Calculated properties

According to PBEsol ΔSCF on HSE06 geometries, a Si atom (bonded to 3 Si at 2.32 to 2.37 Å and 1 Ge at 2.41 Å; 3.9 Å from the defect's centre; 6.3 Å into the Si0.75Ge0.25 from the interface) at a Ge vacancy (charge -2; 6.3 Å into the Si0.75Ge0.25 from the interface) in a stack of SiO2 on Si0.75Ge0.25(001) biaxially strained to the Si lattice constant (remark: atoms' shifts narrowly missed their lab check; one small model of the interface; the alloy is an ordered stand-in; the frozen core made Si's shifts 12% too large in test molecules) has a Si 2p core-level shift (CLS) referenced to the same atom in the defect-free cell of -0.71 eV, an initial-state Si 2p binding energy shift relative to the same atom in the defect-free structure of -0.68 eV and a final-state relaxation contribution to the Si 2p BE shift vs. the same atom with no defect of -0.03 eV.

According to r²SCAN+rVV10, an m-ZrO2 (001) slab in vacuum (P21/c, 6 cation layers) (2×1 cell, bare, doped with 2 Sc for Zr and 1 O vacancy per 54 Å² cell, dopants in the middle layers) (remark: not checked against measurements; the doped film is only metastable; the k-mesh can miss a band edge) has a surface ionization potential on the side where the vacuum level lies higher of 8.12 eV, an ionization energy of the surface with the lower vacuum level of 7.87 eV, an EEA on the high-vacuum-level side of the film of 4.13 eV, a lower-vacuum-level-side electron affinity of 3.88 eV and a calculated band-gap energy (counting any surface states) of 3.99 eV.

According to rev-vdW-DF2, AlMe2(OiPr) adsorbed on θ-TaN(0001), with a full layer of NH in the places of the next N (coverage 1.12 per nm², intact) (remark: an idealized termination) has a shortest bond length between an Al atom of the adsorbate and an N atom of the surface of 2.02 Å.

At the rev-vdW-DF2 level, the band of the O-H stretch of OH bonded to Hf (the lower in wavenumber of 2 such; one mode per cell) at the reacting site after the step Hf-O-H* + SiMe3(NMe2) → Hf-O-SiMe3* + HNMe2 (earlier: HfCl4 binds at O-H and loses Cl as HCl, then H2O replaces the grafted group's Cl with OH, releasing HCl (three times)) on α-cristobalite SiO2(101) slab bearing 4.9 single silanols (≡Si-OH) per square nanometer of surface (1.6 nm² cell) (remark: not checked against measurements; another conformer than in r2SCAN+rVV10; the product may have lower forms) shows an IIR per cell (E ⊥ surface) of 15 km/mol.

According to r²SCAN+rVV10 + harmonic transition-state theory on rescaled rev-vdW-DF2 geometries and vibrations, outward diffusion of O at the Si-terminated C49-TiSi2(021) surface (axes a < c < b, the most weakly bound atom of an adsorbed layer of 4.9 O atoms/nm² (4 per cell), with the others left on the surface, from its most stable site up to 2.37 Å deep to that on the surface) (remark: not checked against measurements; the real surface would probably be partly covered by its own adatoms) has a log₁₀[k(200 °C)/s⁻¹] of 9.9, a log₁₀[k(300 °C)/s⁻¹] of 10.5 and a log₁₀[k(400 °C)/s⁻¹] of 10.9.

According to rev-vdW-DF2, CH2OH adsorbed on Ru(0001) precovered with 1.9 chd per nm² (1.59 nm² cell, chd: 1,3-cyclohexadiene) (remark: this method missed its lab check on clean surfaces; the clean surface's cell may differ in width) has an E_ads − E_ads(clean surface), positive if weaker of 0.17 eV.

At the ωB97X-D3(BJ) level, gaseous MoO2(GeH2Cl)Cl shows a magnitude of the dipole moment of 1.61 D.

At the optB88-vdW//rev-vdW-DF2 level, Al adatom on Rh(111) precovered with 11.9 Al atoms per nm² (1.01 nm² cell) (remark: the same calculation in rev-vdW-DF2 missed its lab check on clean surfaces; the surface itself rearranges; the layer rearranges into a higher form than its reference, and a lower one may exist; the search may have missed a lower arrangement of the layer) shows a ΔEf (reference: Al(s)) of -0.56 eV and an E_ads − E_ads(clean surface), positive if weaker of 0.62 eV.

At the harmonic transition-state theory on RPBE//rev-vdW-DF2 level, H2O_ad + Cl_ad → HCl_ad + OH_ad on HfSi(210) (Si-terminated, b < c < a) (remark: freeing the products takes more than this barrier; no saddle was found on the path; a reactant or product has no intact minimum) shows a lg(kf/s⁻¹) at 200 °C, site-normalised, unit coverages of 3.5, a lg(kf/s⁻¹) at 300 °C, site-normalised, unit coverages of 5.4 and a lg(kf/s⁻¹) at 400 °C, site-normalised, unit coverages of 6.7.

At the r²SCAN+rVV10 level, the band of the Hf-Cl stretch of Cl bonded to Hf (mixed with the antisymmetric Hf-O stretch of OH bonded to two Hf; 2 modes per cell) at the reacting site before the step O-HfCl3* + H2O → O-HfCl2(OH)* + HCl (earlier: HfCl4 binds at O-H and loses Cl as HCl) on amorphous HfO2 surface model (OH coverage = 6.7 nm⁻²) (1.2 nm² cell) (remark: one small patch, and a learned potential made the glass) shows a mean length of the bonds involved in the stretch of 2.351 Å and a Cartesian spring constant between the bonded atoms along the internuclear axis of 13.4 eV/Å².

At the DFT (PBEsol) level, tetragonal (P42/nmc) Hf0.5Zr0.5O2:Sr with Sr at a cation-site fraction of 6.25% and compensating V_O at an O-site fraction of 3.12% (clamped to the polar phase's (001) plane at +2% biaxial strain, in its own lowest orientation, one quasi-random Hf15Zr15Sr2O62 cell) (remark: the same calculation in r2SCAN+rVV10 missed its lab check; the tetragonal cell is distorted, and is tetragonal only on average) shows a relative energy with respect to the ferroelectric Pca2_1 film of -7.8 meV per formula unit.

At the r²SCAN ΔSCF on r²SCAN+rVV10 geometries level, a Cl atom (bonded to Hf, and to Zr of the surface; accepting an H bond from O; one of 2 alike) of intact adsorbed HfCp2Cl2 on hydroxyl-covered monoclinic ZrO2(-111) with a bridging OH density of 4.5 × 10¹⁴ cm⁻² (coverage 0.75 per nm²) (remark: its lab check passed, but had no case like this; partly dissociated, with a bond stretched by over 18%; at best metastable, as a reacted form is lower; a bond of the surface opens) shows a Cl 2p3/2 BE (vs. E_vac of the adsorbate-free surface, one-point calibration to experiment) of 203.45 eV.

According to r2SCAN meta-GGA, an O atom (bonded to 2 In and 2 Zn; 1.89 Å from the defect) at an O vacancy (charge +2; the missing O was bonded to 1 In, 1 Ga and 2 Zn; nearest metals Zn at 1.9 Å, Ga at 2.0 Å, Zn at 2.4 Å, In at 2.5 Å and Ga at 3.2 Å) in InGaZnO4 in the amorphous state (remark: such values missed their lab check; a learned potential made the glass) has a nuclear quadrupole coupling constant C_Q of ¹⁷O of -2.72 MHz and an asymmetry ηQ of the quadrupole coupling tensor of 0.85.

At the r2SCAN meta-GGA level, Ga on Ni's site in amorphous Ni50Ta50 (mean over sites) (remark: a learned potential made the glass) shows a Ga Bader charge of -0.38 e, a V_Bader(Ga) of 14.0 Å3, a magnetic moment on Ga of 0 Bohr magnetons and a distance between Ga and the closest atom of 2.33 Å.

According to PBEsol on HSE06 geometries, an O vacancy with 2 N in place of 2 O beside it (charge +5; spin moment 1 μB; 0.9 Å into the amorphous Al2O3 from the interface; nearest its centre are N at 0.3 Å, N at 1.1 Å and Zn at 2.2 Å) in a stack of bilayer of a-Al2O3 on top of a-InGaZn4O7 (remark: atoms' shifts narrowly missed their lab check; one small model of the interface; includes a wider rearrangement of the stack; atoms move off their sites) has an initial-state shift in the 2p binding energy of one zinc atom caused by the defect centered 2.2 Å away of 1.65 eV, an initial-state shift in the 1s binding energy of one oxygen atom caused by the defect centered 2.8 Å away of 1.63 eV, an initial-state shift in the 2p binding energy of one aluminum atom caused by the defect centered 2.9 Å away of 1.94 eV, an initial-state shift in the 1s binding energy of one oxygen atom caused by the defect centered 2.9 Å away of 0.99 eV, a defect-induced ΔEB(Al 2p) (initial state, one atom 3.0 Å from the defect center, lower of 2 distinct values there) of 1.03 eV and an initial-state ΔBE(Al 2p) due to the defect (single atom, higher ΔBE of 2 site types 3.0 Å from defect center) of 1.98 eV.

At the HSE06 ΔSCF on r²SCAN geometries level, a Ga atom (with a share of the trapped electrons; neighbours O at 1.91, 1.93 and 1.94 Å; nearest metal Ga at 2.65 Å; 1.49 Å from the defect) at an O vacancy (charge 0; the missing O was bonded to 2 Ga and 1 Zn; nearest metals Ga at 1.4 Å, Ga at 1.5 Å, Zn at 2.1 Å, Zn at 3.1 Å and Ga at 3.1 Å) in Ga-Zn-O in the amorphous phase (Ga:Zn at. ratio 2:1) (remark: not checked against measurements; a learned potential made the glass) shows a Ga 2p core-level shift (CLS) from the mean Ga binding energy in the pristine film of -0.05 eV.

At the HSE06 hybrid DFT level, a single Si vacancy in the near-interface region of HfO2 on (001)-oriented Si (1.6 Å into the Si from interface 2, the lower (001) face of Si against HfO2, at a site bonded to 4 Si) (remark: one site in one model; the defect moves or rebonds away from this site; includes a wider rearrangement of the stack; not converged with the cell's size; this method missed its lab check) shows a (+2/+1) charge transition level above the Si VBM of 0.34 eV, an E_CBM(Si) − ε(+2/+1) of 0.79 eV, a (+2/+1) charge transition level above the VBM of amorphous HfO2 of 3.19 eV and a CTL (+2/+1) depth below the a-HfO2 CBM of 2.36 eV.

At the PBEsol on HSE06 geometries level, the N_{O}–Si_{Y} complex in cubic yttrium(III) oxide (space group Ia-3, #206) (charge +3, spin 1/2, on the Y site with 6 O at a mean 2.28 Å, about C1 symmetry, nucleus: Si with 3 O at 1.64 to 1.66 Å and 1 N at 1.81 Å, part of the defect, 1.81 Å from the atom with the most spin) (remark: the isotropic part lacks core polarization) shows an isotropic hyperfine constant a(²⁹Si) of 23.7 MHz and a ²⁹Si anisotropic hyperfine parameter b (with A∥ = a + 2b) of 0.42 MHz.

At the B3LYP-D4/C-PCM level, the second transition state in the aqueous oxidation of the Si-H bond of Si(SiH3)(OH)2-H (a cluster model of silicon) by ClO⁻ (3 further explicit waters, etchant at 1 mol/L, multistep oxidation; at this point: H-O forms, Si-H breaks and O-Cl breaks) shows a d(Si–H) for the bond to the leaving group of 1.577 Å and an imaginary-mode frequency νi (magnitude) of 382 1/cm.

At the r2SCAN meta-GGA level, a Zn atom (bonded to 4 O; 2.40 Å from the defect) at interstitial H (charge +1; as a hydroxyl; nearest metals Zn at 2.2 Å, Zn at 2.3 Å, Zn at 2.4 Å, Zn at 2.5 Å and Zn at 2.6 Å) in amorphous In-Zn oxide (In:Zn = 1:5) (remark: such values missed their lab check; a learned potential made the glass) shows a ⁶⁷Zn quadrupole coupling C_Q (eQV_zz/h) of -19.1 MHz and an asymmetry ηQ of the quadrupole coupling tensor of 0.50.

At the rev-vdW-DF2 level, the reaction H2* + Cl* → HCl* + H* on Si-terminated tetragonal WSi2(112) precovered with 8.0 Cl per nm² (1.24 nm² cell) (remark: the layer has a lower arrangement that the search missed; the barrier may be too high, as the path starts above the reactants' lowest state; the surface itself rearranges; may include a further rebuilding of the surface; DFT didn't follow the whole path) shows a TS bond distance of the cleaving H–H bond of 0.98 Å, a TS H···Cl distance (bond formation) of 1.63 Å, a magnitude of the TS imaginary frequency with the slab atoms held fixed of 563 1/cm, a q_Bader(ads) at the TS of -0.51 e and a ZPE correction to the forward barrier of 0.04 eV.

At the HSE06 + a hydrogenic model with r²SCAN's band mass level, Se on P's site in GaAl3P4 (space group P-43m) (an ordered alloy) (remark: this method missed its lab check) shows a (+1/0) donor level above the valence band of 2.16 eV and a (+1/0) donor level below the conduction band of 0.15 eV.

At the DD-r²SCAN level, the As_{Ga}–V_{Ga} complex in zinc-blende gallium monoarsenide (net spin 2 μB at charge +1 and 1 μB at charge 0) (remark: the same atoms are lower as another defect; the spin is unsure; from an extrapolated curve; such values missed their lab check) shows a reorganization energy in charge state +1, from the optimized geometry of charge state 0 of 0.11 eV and a SHR in charge state +1, from the geometry of charge state 0 of 9.9.

At the r²SCAN with HSE06 band edges level, Bi_{Ca} in fluorite calcium difluoride (remark: spin-orbit coupling matters here, and is left out; an unsure finite-size correction; the host's gap may be too narrow) shows a (−2/−3) triple acceptor level above the valence band of 8.01 eV and a (−2/−3) triple acceptor level below the conduction band of 1.43 eV.